Computed values

trigonal SnGe2S3 (P3m1, no. 156) by PBE0 (remark: doubtful: the step to a band edge, which was taken from another method's bands, may not hold here) -> calculated electronic band gap 0.5 eV
GaAlN2 (P3m1), +1.5% uniaxial strain along [1-100] by WC -> calculated electronic band gap 2.7 eV
tetragonal Mo2Ta (I4/mmm, no. 139) by LDA -> calculated electronic band gap 0.0 eV
trigonal Mg3P2 (P-3m1, no. 164) by GW (G₀W₀@LDA) -> calculated electronic band gap 2.0 eV [measured: Mg3P2 (Ia-3): band gap = 1.6 eV (approximate value)]